Task: estimate the r2SCAN with spin-orbit coupling, ΔSCF scaled to measurement result for orthorhombic Lu2 O4 Sr1 (space group Pnma, #62) (ion: Sb3+).
Answer: E_abs(Sb³⁺, A band) 3.68 eV and emission energy Eem of trivalent antimony 2.27 eV